First-principles data

Al$_{2}$InGaN$_{2}$As$_{2}$ in Cmm2; PBE (remark: doubtful: the cell and its end members may not have kept one structure); mixing enthalpy with respect to Cmm2 In$_{3}$GaN$_{2}$As$_{2}$ and Cmm2 Al$_{3}$GaN$_{2}$As$_{2}$ 2.093 meV per atom